Calculations on triclinic Rb2FeBr4 (P-1, #2) with r2SCAN+U (remark: the magnetic order is undecided) yield a net moment of 0.00 μB per atom.
Calculations on monoclinic CsSbBr6 (C2/c, #15) with r2SCAN+rVV10 yield a net moment of 0.00 μB per atom.
Calculations on RhPSe (Pca21) with r2SCAN+rVV10 yield a net moment of 0.00 μB per atom.
With DFT (r2SCAN), we obtain for Mn3B (P6322) a net moment of 0.00 μB per atom.
Calculations on cubic NiO (Fm-3m, #225) with PBE+U yield a net moment of 0.00 μB per atom.
Calculations on alpha-Bi with r2SCAN+rVV10 yield a net moment of 0.00 μB per atom.
Calculations on tetragonal EuRu2Sb2 (I4/mmm, #139) with DFT (r2SCAN) yield a net moment of 1.40 μB per atom.
With DFT (PBE), we obtain for tetragonal Si5B2S (I-42m, #121) a net moment of 0.00 μB per atom.
Calculations on rhombohedral NH4MnAs3S6 (R3, #146) with DFT (r2SCAN) yield a net moment of 0.00 μB per atom.
With r2SCAN+D4, we obtain for orthorhombic H6Si2O (Cmc21, #36) a net moment of 0.00 μB per atom.
Calculations on trigonal Li3LuI6 (P-31m, #162) with r2SCAN+rVV10 yield a net moment of 0.00 μB per atom.
Calculations on Au2In2Ga (P63/mmc) with DFT (r2SCAN) yield a net moment of 0.00 μB per atom.
With DFT (r2SCAN), we obtain for trigonal Be2VN3 (P-3m1, #164) a net moment of 0.00 μB per atom.
Calculations on Ru2SiB2 (I4/mmm) with DFT (r2SCAN) yield a net moment of 0.00 μB per atom.
With DFT (r2SCAN), we obtain for triclinic Rb2BiAuO4 (P-1, #2) a net moment of 0.00 μB per atom.
With DFT (PBE), we obtain for trigonal KPbLuF6 (P31c, #159) a net moment of 0.00 μB per atom.
With DFT (r2SCAN), we obtain for monoclinic RbLiMoO4 (Cm, #8) a net moment of 0.00 μB per atom.
Calculations on tetragonal CuMn3Se4 (I-42m, #121) with r2SCAN+rVV10 (remark: the magnetic order is undecided) yield a net moment of 0.00 μB per atom.
With DFT (r2SCAN), we obtain for rhombohedral NaMgVO4 (R-3, #148) a net moment of 0.00 μB per atom.
Calculations on orthorhombic Ba2Lu2O5 (Pbam, #55) with hybrid DFT (HSE06) yield a net moment of 0.00 μB per atom.
Calculations on monoclinic Ba2CrF6 (P21/c, #14) with r2SCAN+U (remark: the magnetic order is undecided) yield a net moment of 0.44 μB per atom.
With DFT (r2SCAN), we obtain for FeCo2Rh (Fm-3m) a net moment of 1.97 μB per atom.
Calculations on monoclinic Si2H5O(OH) (Cc, #9) with r2SCAN+D4 yield a net moment of 0.00 μB per atom.
With DFT (r2SCAN), we obtain for monoclinic LiNiO2 (C2/c, #15) (remark: the magnetic order is undecided) a net moment of 0.25 μB per atom.
Calculations on tetragonal La3P2S (I4/mmm, #139) with DFT (r2SCAN) yield a net moment of 0.00 μB per atom.
Calculations on orthorhombic ScCrC2 (Pmmn, #59) with DFT (PBE) yield a net moment of 0.16 μB per atom.
Calculations on trigonal SrHgSbH (P3m1, #156) with DFT (r2SCAN) yield a net moment of 0.00 μB per atom.
With DFT (r2SCAN), we obtain for monoclinic Ni3SiAs5 (P2/m, #10) a net moment of 0.00 μB per atom.
Calculations on orthorhombic Li2SnSeS2 (Cmc21, #36) with DFT (r2SCAN) yield a net moment of 0.00 μB per atom.
With DFT (PBE), we obtain for orthorhombic MnAlSi (Amm2, #38) a net moment of 0.00 μB per atom.
With DFT (r2SCAN), we obtain for CsIr2P2 (I4/mmm) a net moment of 0.00 μB per atom.
Calculations on tetragonal PaCo2Si2 (P4/nmm, #129) with DFT (r2SCAN) yield a net moment of 0.00 μB per atom.